First-principles data

BN(110) (F$\bar{4}$3m) grown on RuO$_{2}$(100) (P4$_{2}$/mnm) was studied in r²SCAN+rVV10 (remark: an idealized interface; this method failed its lab check), where its clamped-ion interfacial 1/C equals -2.6 m²/F and its extra SiO₂-equivalent thickness with electronic screening only equals -0.9 Å.